First-principles data

H2O2 adsorbed on bare α-quartz SiO2(0001), closed by siloxane bridges, coverage 0.70 per nm², intact by r²SCAN+rVV10 → shortest H···O hydrogen-bond distance in O-H···O, adsorbate as donor 2.28 angstrom, maximum adsorption-induced O–H bond length change 0.002 angstrom, maximum change in O–O bond length upon adsorption 0.000 angstrom